Ir2PdGa3 in P4/mmm, (110) surface, 8.2 Å film by HSE06 hybrid DFT => E_vac − EF 4.91 eV
Pt5Y4Ca in P4/mmm by PET-OMAD-S (machine-learned potential) => volume per atom 20.6 Å³ per atom
La2YRhPd2Sn3, (010) film, about 13 Å thick ({10-10} on the underlying hexagonal axes) by DFT (PBEsol) => unit-cell edge length a 4.071 Å, length of lattice vector b 7.513 Å, mean nearest-neighbour (NN) spacing 2.815 Å, vertical height h between the lowest and highest atoms 11.54 Å
BaAgCuSe2 in Cmme by DFT-LDA => volume per atom 22.5 Å³ per atom
In2PSb in Pm, neutral P vacancy defect (site 2 of 3), supercell of 24 atoms by HSE06 hybrid DFT (remark: doubtful) => total magnetic moment per cell 0.000 μB, maximum site-projected spin moment 0.000 μB
SnAgSc in P6_3mc, In replacing Sn, 1 of 12 replaced by r2SCAN meta-GGA => unit-cell edge length a 4.581 Å, lattice constant c 7.101 Å, mean distance between the dopant and its 10 nearest neighbours 3.002 Å, relative change in mean atomic volume 0.043 %
ZnSiO3 in Ibam by HSE06 hybrid DFT => computed largest eigenvalue gap in the neighborhood of the Fermi level 5.409 eV, computed occupied-unoccupied gap 5.409 eV
Zr4NiSn in P4/mcc, Cd substituting for Sn, 1 in 4 by r2SCAN+SOC => energy of substitution 1.30 eV
beta-GaS, Al replacing Ga, 1 of 16 replaced by r2SCAN+D3(BJ) => unit-cell edge length a 3.579 Å, lattice constant c 15.52 Å, mean distance between the dopant and its 4 nearest neighbours 2.335 Å, relative change in mean atomic volume 0.071 %
In5Ti2 in P4/mbm by r2SCAN+SOC => electronic density of states near the Fermi level (within about 0.4 eV) 0.631 states/eV per atom
Ru5Nb2Ta in Pbam, Zr replacing Ta, 1 of 4 replaced by HSE06 hybrid DFT => electronic density of states near the Fermi level (within about 0.4 eV) 0.349 states/eV per atom
TlBa2PCl2(11-20) slab in P-6m2, 6.7-Å-thick slab by WC => E_vac − E_VBM 2.73 eV
TiZr3La2Ba2N10 in I4mm by WC (remark: doubtful: it includes the strain energy of another functional's geometry) => E_f -1.50 eV/atom
YRu6P4 in P-6m2, neutral Ru vacancy (12-fold site), 33-atom cell by r2SCAN meta-GGA (remark: doubtful: the average over energy may be far from the value at the Fermi level itself, and can even change the other way) => electronic density of states near the Fermi level (within about 0.4 eV) 0.469 states/eV per atom
TaTi2Si5Ge in P1 by PBEsol+DMFT => computed band gap 0.00 eV
half-Heusler RhTiSb(1 1 0) slab in F-43m, 6.4-Å-thick slab by r2SCAN+D3(BJ)-ATM => surface energy 1.92 J/m^2